Computed values

| Compound | Space group | Case | Theory | Remark | Result |
|---|---|---|---|---|---|
| intermetallic Au₂NiIn | I-4m2 | - | PBEsol | - | lowest optical phonon at the zone centre (negative if imaginary) 91.17 cm⁻¹; resistivity from phonons at 300 K (in the basal plane) 13.48 μΩ cm; resistivity from phonons at 300 K (along c) 8.218 μΩ cm; electron-phonon coupling constant λ 0.317; electrons' mean free path at 300 K 9.378 nm |
| TiF | R-3m | +1% biaxial strain in the (0001) plane | LDA | doubtful: the average over energy may be far from the value at the Fermi level itself, and can even change the other way | density of states within about 0.2 eV of the Fermi level 0.360 states/eV per atom; mean Fermi velocity 1.418 10⁵ m/s |
| Pb₃Ge₇ (lead germanide) | R3m | same cell size and shape as Sn₃Ge₇ | PBEsol+SOC | - | density of states within about 0.2 eV of the Fermi level 0.215 states/eV per atom |
| intermetallic Pt₂NiRu₅ | I4/mmm | - | PBEsol | - | density of states within about 0.2 eV of the Fermi level 1.275 states/eV per atom; shear modulus (Hill average) 166.5 GPa; Young's modulus (Hill average) 424.6 GPa; elastic constant C11 489.5 GPa; elastic constant C12 229.6 GPa; elastic constant C13 234.9 GPa |